Calculated properties

Q: What does harmonic transition-state theory on optB88-vdW//rev-vdW-DF2 give for the reaction Al(N(CH3)2)2Br* → Al(N(CH3)2)2* + Br* on Al-terminated Al3Ti(110) (remark: the same calculation in rev-vdW-DF2 missed its lab check on barriers)?
A: The log10(k_f/s⁻¹) at 200 °C is 9.2, the log10(k_f/s⁻¹) at 300 °C is 9.8, the log10(k_f/s⁻¹) at 400 °C is 10.3, the lg(k_rev/s⁻¹) at 300 °C, site-normalised, unit coverages is 11.3 and the reactive sticking coefficient at 300 °C (log10) is 0.0.

Task: estimate the harmonic transition-state theory on optB88-vdW//rev-vdW-DF2 result for breakdown of CCO already adsorbed on molybdenum (321) into CO* and adsorbed C (remark: the same calculation in rev-vdW-DF2 missed its lab check on barriers).
Answer: log10(k_f/s⁻¹) at 200 °C 4.3, log10(k_f/s⁻¹) at 300 °C 5.8, log10(k_f/s⁻¹) at 400 °C 6.9 and lg(k_rev/s⁻¹) at 300 °C, site-normalised, unit coverages 5.2

Q: What does harmonic transition-state theory on rev-vdW-DF2 give for the reaction Ru(cymene)(tmm)* → Ru(cyclo[C(CH(CH3)2)CHCHC(CH2)CHCH])(tmm)* + H* on Ru(0001) precovered with 5.0 H per nm² (1.59 nm² cell, cymene: p-cymene, tmm: trimethylenemethane) (remark: this method missed its lab check on clean surfaces' barriers; the search may have missed a lower arrangement of the layer; may be too fast, as any rise to the separated fragments isn't counted)?
A: The log10(k_f/s⁻¹) at 200 °C is 11.3, the log10(k_f/s⁻¹) at 300 °C is 11.6 and the log10(k_f/s⁻¹) at 400 °C is 11.8.

Q: What does harmonic transition-state theory on RPBE//rev-vdW-DF2 give for Mo(NH)Cl* → Mo(NH)* + Cl* on the Mo/N-terminated β-Mo₂N(001) surface?
A: The log10(k_f/s⁻¹) at 200 °C is 0.2, the log10(k_f/s⁻¹) at 300 °C is 2.3 and the log10(k_f/s⁻¹) at 400 °C is 3.8.

Q: What does harmonic transition-state theory on rev-vdW-DF2 give for the reaction cod* + O* → cyclo[CCH2CH2CHCHCH2CH2CH]* + OH* on Rh(211) (cod: 1,5-cyclooctadiene) (remark: this method missed its lab check on barriers)?
A: The log10 of the forward rate coefficient in s⁻¹ per surface site at 200 °C, for unit coverages of the reactants is 2.6, the log10 of the forward rate coefficient in s⁻¹ per surface site at 300 °C, for unit coverages of the reactants is 4.4, the log10 of the forward rate coefficient in s⁻¹ per surface site at 400 °C, for unit coverages of the reactants is 5.7 and the lg(k_rev/s⁻¹) at 300 °C, site-normalised, unit coverages is 1.1.

Task: estimate the harmonic transition-state theory on r2SCAN+rVV10//rev-vdW-DF2 result for CH₃CH₂CH₂CH₃* dissociation to CH₃CH₂CH₂CH₂* and H* on Mo/Si-terminated t-MoSi₂(110) (remark: the same calculation in rev-vdW-DF2 missed its lab check on barriers).
Answer: log10(k_f/s⁻¹) at 200 °C 1.7, log10(k_f/s⁻¹) at 300 °C 3.6, log10(k_f/s⁻¹) at 400 °C 4.9, lg(k_rev/s⁻¹) at 300 °C, site-normalised, unit coverages 6.4 and reactive sticking coefficient at 300 °C (log10) -7.4

Task: estimate the harmonic transition-state theory on rev-vdW-DF2 result for scission of surface-bound C₂H₅ into surface-bound CH₃ and CH₂ on Ir(211) (remark: this method missed its lab check on barriers).
Answer: log10(k_f/s⁻¹) at 200 °C 2.8, log10(k_f/s⁻¹) at 300 °C 4.6, log10(k_f/s⁻¹) at 400 °C 5.9 and lg(k_rev/s⁻¹) at 300 °C, site-normalised, unit coverages -0.2

Q: What does harmonic transition-state theory on optB88-vdW//rev-vdW-DF2 give for the reaction Co(acac)2* → Co(acac)* + acac* on Si-terminated CoSi2(111) (acac: acetylacetonate) (remark: the same calculation in rev-vdW-DF2 missed its lab check on barriers; DFT didn't follow the whole path)?
A: The log10(k_f/s⁻¹) at 200 °C is 7.5, the log10(k_f/s⁻¹) at 300 °C is 8.7, the log10(k_f/s⁻¹) at 400 °C is 9.5, the lg(k_rev/s⁻¹) at 300 °C, site-normalised, unit coverages is -0.5 and the reactive sticking coefficient at 300 °C (log10) is 0.0.

Task: estimate the harmonic transition-state theory on optB88-vdW//rev-vdW-DF2 result for the reaction Al(CH3)(Cp)* → Al(CH3)* + (Cp)* on Al/Ir-terminated IrAl(110) (remark: the same calculation in rev-vdW-DF2 missed its lab check on barriers).
Answer: log10(k_f/s⁻¹) at 200 °C 9.6, log10(k_f/s⁻¹) at 300 °C 10.3, log10(k_f/s⁻¹) at 400 °C 10.7 and lg(k_rev/s⁻¹) at 300 °C, site-normalised, unit coverages 9.2

Q: What does harmonic transition-state theory on rev-vdW-DF2 give for the CH₃CH₂OH + Cl → CH₃CH₂O + HCl reaction with all species adsorbed on W(110) (remark: this method missed its lab check on barriers; a lower path, on which other bonds change too, may exist)?
A: The log10 of the forward rate coefficient in s⁻¹ per surface site at 200 °C, for unit coverages of the reactants is 0.6, the log10 of the forward rate coefficient in s⁻¹ per surface site at 300 °C, for unit coverages of the reactants is 3.0, the log10 of the forward rate coefficient in s⁻¹ per surface site at 400 °C, for unit coverages of the reactants is 4.6 and the lg(k_rev/s⁻¹) at 300 °C, site-normalised, unit coverages is 8.8.

Task: estimate the harmonic transition-state theory on r2SCAN+rVV10//rev-vdW-DF2 result for SiHN(CH₃)₂* → N(CH₃)₂* + SiH* on Si-terminated IrSi(011) (b < a < c) (remark: the same calculation in rev-vdW-DF2 missed its lab check on barriers).
Answer: log10(k_f/s⁻¹) at 200 °C 5.8, log10(k_f/s⁻¹) at 300 °C 7.2, log10(k_f/s⁻¹) at 400 °C 8.2 and lg(k_rev/s⁻¹) at 300 °C, site-normalised, unit coverages 11.3

Task: estimate the harmonic transition-state theory on r2SCAN+rVV10//rev-vdW-DF2 result for *SiClCH₂CHCH₂ → *SiCH₂CHCH₂ + *Cl on the Ni/Si-terminated NiSi(111) facet (remark: the same calculation in rev-vdW-DF2 missed its lab check on barriers; the surface itself rearranges).
Answer: log10(k_f/s⁻¹) at 200 °C 10.2, log10(k_f/s⁻¹) at 300 °C 10.6 and log10(k_f/s⁻¹) at 400 °C 10.9